First-principles data

Formula & Symmetry & Theory & V/N [Å3/atom] \\
\hline
cubic ordered Hf0.25Zr0.75C & Pm-3m & PET-OMat-S (machine-learned potential) & 12.9 \\
CuPt-type GaSb0.5As0.5 & - & PET-MAD-S 1.6 (machine-learned potential) & 25.8 \\
orthorhombic ordered Hf0.25Zr0.5Ti0.25Si & Pmm2 & r²SCAN+rVV10 & 17.1 \\
MnRu6Al & P4/mmm & DFT (PBEsol) & 13.1 \\